When the iron aluminum boride Fe<sub>10</sub>AlB<sub>3</sub> [Fm-3m] is calculated with r2SCAN, the states at the Fermi level is 0.44 per eV per atom.